AgAl (10-10) (space group R-3m, no. 166), 5.1 Å film by DFT (PBEsol) → near-Fermi-level density of states (DOS, window half-width ≈ 0.2 eV) 0.431 states/eV per atom
YZrCl2 (space group R3m, no. 160), atomically thin sheet, 1 layer by DFT (LDA) → near-Fermi-level density of states (DOS, window half-width ≈ 0.2 eV) 0.947 states/eV per atom
niobium (Nb) (space group Im-3m, no. 229), (111) surface plane, 5.6 Å film by DFT (r2SCAN) → near-Fermi-level density of states (DOS, window half-width ≈ 0.2 eV) 0.767 states/eV per atom
Ti2ZnSn (space group Pmmm, no. 47) by DFT (PBEsol) → near-Fermi-level density of states (DOS, window half-width ≈ 0.2 eV) 0.764 states/eV per atom
B27 titanium monosilicide by vdW-DF-C09 → near-Fermi-level density of states (DOS, window half-width ≈ 0.2 eV) 0.310 states/eV per atom
C40 NbSi2 (space group P6222), (0001) surface, 8.8 Å film by DFT (PBEsol) → near-Fermi-level density of states (DOS, window half-width ≈ 0.2 eV) 0.778 states/eV per atom
In2PAs (11-20) (space group R-3m, no. 166), 9.8 Å film by WC+SOC → near-Fermi-level density of states (DOS, window half-width ≈ 0.2 eV) 0.550 states/eV per atom
yttrium hexaboride (YB6) (space group Pm-3m, no. 221), (111) surface plane, 7.1 Å film by DFT (r2SCAN) (remark: doubtful) → near-Fermi-level density of states (DOS, window half-width ≈ 0.2 eV) 0.080 states/eV per atom